DFT results

Q: What does r²SCAN give for the Cu-O pair (Cu on Mo's site and interstitial O) in Mo [Im-3m] (108-site supercell) (remark: not checked against measurements; the interaction reaches far, so further shells and periodic images may matter)?
A: The binding energy (of the most stable configuration found, positive if they attract) is 1.046 eV.